* barium metasilicate [P212121, #19], (001) surface plane: DFT (r2SCAN) IE (semilocal DFT) 5.52 eV, electron affinity at the semilocal level 0.16 eV
* rock salt rubidium iodide [Fm-3m, #225]: hybrid DFT (HSE06) calculated min. direct gap 4.79 eV, mass density 3.41 g/cm3 [measured: band gap = 6.1 eV (rocksalt), density = 3.564 g/cm³ (NaCl structure, 298 K, X-ray density, X-ray diffraction)]